At the r²SCAN level, zinc-blende copper monochloride (remark: doubtful: it includes the strain energy of another functional's geometry) shows an energy difference ΔE with respect to the wurtzite phase of -0.66 meV/atom. According to PBE, beta-gallium mononitride has an energy difference ΔE with respect to the wurtzite phase of 5.21 meV/atom. At the PBEsol level, BN [P63/mmc] (started as NiAs type) (remark: doubtful: it includes the strain energy of another functional's geometry) shows an energy difference ΔE with respect to the wurtzite phase of 1688 meV/atom. At the r2SCAN+D3(BJ) level, B1 cadmium(II) selenide (geometry optimized from Pmmn) shows an energy difference ΔE with respect to the wurtzite phase of 68.33 meV/atom. According to PBEsol+U, rock-salt ZnO [Fm-3m] (remark: doubtful: it includes the strain energy of another functional's geometry) has an energy difference ΔE with respect to the wurtzite phase of 99.12 meV/atom. According to LDA, rock-salt cadmium monosulfide [No. 225] (remark: doubtful: it includes the strain energy of another functional's geometry) has an energy difference ΔE with respect to the wurtzite phase of 72.48 meV/atom. At the r2SCAN+rVV10 level, hexagonal boron monophosphide [No. 194] shows an energy difference ΔE with respect to the wurtzite phase of 405.5 meV/atom. At the r²SCAN level, AlN [P63/mmc] (started as NiAs type) (remark: doubtful: it includes the strain energy of another functional's geometry) shows an energy difference ΔE with respect to the wurtzite phase of 326.1 meV/atom. At the PET-OMAD-S (machine-learned potential) level, rock-salt indium mononitride shows an energy difference ΔE with respect to the wurtzite phase of 162.6 meV/atom. At the PBE level, rock-salt GaP [Fm-3m] (remark: doubtful: it includes the strain energy of another functional's geometry) shows an energy difference ΔE with respect to the wurtzite phase of 397.6 meV/atom. At the LDA level, NiAs-type aluminum monophosphide (remark: doubtful: it includes the strain energy of another functional's geometry) shows an energy difference ΔE with respect to the wurtzite phase of 174.8 meV/atom. According to WC, wurtzite CdTe [P63mc] (started as Cmc21) has an energy difference ΔE with respect to the wurtzite phase of 0.00 meV/atom. According to PBE, hexagonal magnesium monoxide [No. 194] (remark: doubtful: it includes the strain energy of another functional's geometry) has an energy difference ΔE with respect to the wurtzite phase of 390.3 meV/atom. At the PBEsol level, BeO [P42/mnm] shows an energy difference ΔE with respect to the wurtzite phase of 19.12 meV/atom. At the GFN1-xTB (tight binding) level, γ-copper monoiodide shows an energy difference ΔE with respect to the wurtzite phase of -5.92 meV/atom. According to PBE, cubic aluminium antimonide [No. 205] has an energy difference ΔE with respect to the wurtzite phase of 112.2 meV/atom. According to LDA (VWN), tetragonal beryllium selenide [No. 136] (remark: doubtful: it includes the strain energy of another functional's geometry) has an energy difference ΔE with respect to the wurtzite phase of 63.09 meV/atom. According to SevenNet-0 (machine-learned potential), zinc-blende niobium(III) nitride [No. 216] has an energy difference ΔE with respect to the wurtzite phase of 45.45 meV/atom.